Computed values

DFT-PBEsol run on orthorhombic SnZnCdO₄ in No. 74 finished: electron effective mass = 0.17 m_e
revPBE+D3(BJ) run on AlB3N4 in Imm2, at 0.5 GPa finished: electron effective mass = 0.63 m_e